Simulation summary

* otherwise bare Si(001)-2×1 surface with a full top layer of Sb atoms, neutral C atom on Si's site, surface cell area 2.36 nm²: r²SCAN+rVV10 (remark: this method missed its lab check) ΔE_seg (L9 → L3, trough site between dimer rows), <0 favourable 0.29 eV, ΔE_seg (L9 → L3, sub-dimer-row site), <0 favourable -0.67 eV, energy of the atom in the fourth layer between the dimer rows relative to the ninth layer 0.17 eV, segregation energy from layer 9 to layer 4 (beneath a dimer row), negative if favorable -0.43 eV, energy of the atom in the sixth layer relative to the ninth layer -0.04 eV
* clean 2×1 two-atomic-layer Ge film on Si(001), neutral Sn atom on Si's site, surface cell area 2.36 nm²: r²SCAN+rVV10 (remark: this method missed its lab check) ΔE_seg (L9 → L3, trough site between dimer rows), <0 favourable -0.30 eV, energy of the atom in the fourth layer between the dimer rows relative to the ninth layer -0.17 eV, segregation energy from layer 9 to layer 4 (beneath a dimer row), negative if favorable 0.03 eV, energy of the atom in the sixth layer relative to the ninth layer -0.02 eV